Calculated properties

monoclinic Sn₃Pt₂S₁₀ (C2/m)
functional: LDA
mean electron effective mass: 0.70 m_e

tetragonal Al₆PAs₅ (P4̄m2), neutral Al-site vacancy (site 3 of 3), 48-atom cell, chemical potentials of the pure elements
functional: PBEsol+D3
remark: doubtful: it includes the strain energy of another functional's geometry
formation energy: 3.72 eV

Sr2TeBr2 (P-3m1), (11-20) surface, 4.7 Å film
functional: HSE06
theoretical band gap: 3.87 eV

monoclinic In₃Ga₃B₂As₈ (Pm)
functional: r2SCAN+rVV10
theoretical gap between filled and empty levels: 0.067 eV

CuCr4AlSe8 (F-43m)
functional: r2SCAN
theoretical widest gap near the Fermi level: 0.662 eV
theoretical gap between filled and empty levels: 0.662 eV

In7AlSb8 (P1), neutral Sb vacancy (site 3 of 8), 32-atom cell, from the pure elements
functional: HSE06
remark: doubtful: it includes the strain energy of another functional's geometry
formation energy: 2.74 eV

(110) tetragonal CaHfNi₂ surface (P4/mmm), thickness t = 6.8 Å
functional: PBEsol
surface energy: 1.28 J/m2

orthorhombic AtBr₂Cl (Cmc2₁)
functional: LDA
hole mass (harmonic mean over directions): 1.169 m_e
shear modulus (Hill average): 9.93 GPa
Young's modulus (Hill average): 25.92 GPa
highest zone-centre vibration of the computed cell: 236.0 cm⁻¹
Poisson's ratio (Hill average): 0.305

CaPtAl2, (11-20) film, about 9 Å thick (on the ordered crystal's own axes)
functional: HSE06
density of states within about 0.2 eV of the Fermi level: 0.380 states/eV per atom

InGa4AlN3As3 (P3)
functional: r2SCAN
formation energy: -0.32 eV/atom

(100) monoclinic Fe₂Zr₂CSi₂ surface (C2/m), thickness t = 7.9 Å
functional: r2SCAN
remark: doubtful
net magnetic moment: 0.18 μB/atom

monoclinic Hf₃S₂Se₂Te₂ (C2), two-dimensional (2D) nanosheet, 1-layer slab
functional: HSE06+D3
cleavage energy: 0.23 J/m2

trigonal RuCu₃Al₆ (P3m1), neutral native Cu interstitial, 40-atom host supercell
functional: LDA
density of states within about 0.4 eV of the Fermi level: 0.208 states/eV per atom

(110) orthorhombic Ba₃O surface (Cmme), thickness t = 6.0 Å
functional: r2SCAN
theoretical band gap: 0.00 eV

(001) pyrite-type GeN₂ surface, thickness t = 11.7 Å
functional: N12
electron affinity: 3.42 eV

KBa2BiO5 (Immm), S substituting for O (next to 1 Bi), 1 in 20
functional: HSE06
substitution energy: 1.62 eV

Sc3AlO6 (C2/m), neutral Sc vacancy (6-fold site), 40-atom cell
functional: r2SCAN
mean outward shift of the defect site's first shell of neighbours: 0.168 Å
largest shift of a host atom: 0.344 Å

(112̄0) rhombohedral RhTeS₂ surface (R3̄m), thickness t = 8.8 Å
functional: PBEsol
work function: 4.88 eV

(100) orthorhombic BaCaCdSb₂ surface (Cmc2₁), thickness t = 7.1 Å
functional: HSE06
mean distance to the nearest neighbour: 3.013 Å
distance between the film's outermost nuclei: 5.477 Å
shortest distance between two atoms: 2.791 Å

(110) tetragonal Ti₂Ag₅ surface (I4/mmm), thickness t = 10.2 Å
functional: SevenNet-0 (machine-learned potential)
surface energy: 1.08 J/m2

rhombohedral W₆Ni₇ (R3̄m)
functional: r2SCAN
density of states within about 0.4 eV of the Fermi level: 1.019 states/eV per atom

(101̄0) hexagonal Sc₂InN surface (P6₃/mmc), thickness t = 14.0 Å
functional: HSE06
density of states within about 0.2 eV of the Fermi level: 0.470 states/eV per atom

SrAuBi (P63/mmc), neutral Sr vacancy, 24-atom cell, from the pure elements
functional: TPSS
remark: doubtful: it includes the strain energy of another functional's geometry
formation energy: 3.19 eV

(101̄0) hexagonal Sc₆MoAs₂ surface (P6̄2m), thickness t = 12.6 Å
functional: r2SCAN
mean distance to the nearest neighbour: 2.764 Å
distance between the film's outermost nuclei: 10.96 Å
shortest distance between two atoms: 2.679 Å

orthorhombic CuZn₂Al (Pmmn)
functional: r2SCAN+rVV10
remark: doubtful: it relaxed to a cell whose proportions differ from the given one's by over 8%
density of states within about 0.2 eV of the Fermi level: 0.171 states/eV per atom

monoclinic TiMn₂S₆ (C2/m)
functional: r2SCAN+rVV10
mean spacing of the layers: 5.832 Å

hexagonal La₃RhIn₃Sn₂ (P6̄2m)
functional: HSE06
density of states within about 0.2 eV of the Fermi level: 0.299 states/eV per atom

Bi8Te3SeS2 (Pm)
functional: PBEsol+D3(BJ)
remark: doubtful: it includes the strain energy of another functional's geometry
energy of mixing from Bi4Se2S and Bi4Te2S in the R-3m structure: 3.418 meV/atom

trigonal TiSn₄Se₁₀ (P3̄m1)
functional: PET-OMAD-S+D3(BJ) (machine-learned potential)
bulk modulus: 47 GPa

In2Cu2Sn (C2/c), (001) surface, 8.6 Å film
functional: PBEsol
density of states within about 0.2 eV of the Fermi level: 0.447 states/eV per atom

monoclinic LiCaAlN₂ (P2₁/c), Ag dopant on a Ca site, site fraction 1/8
functional: r2SCAN
net spin moment of the cell: 1 μB
largest spin moment on one atom: 0.210 μB

hexagonal MoPt₃Ni₃ (P6₃/m)
functional: vdW-DF2
theoretical band gap: 0.00 eV